Computed values

compound; system; theory; remark; E_seg at the most stable segregation site, relative to a substitutional site in bulk CuAl2 (negative if bound) [eV]
Cl occupying Al sites at the (211) twin boundary of θ-CuAl2; solute coverage of one atom per 0.74 nm²; RPBE; "not checked against measurements; the solute relaxes over 1 Å off that site"; -0.69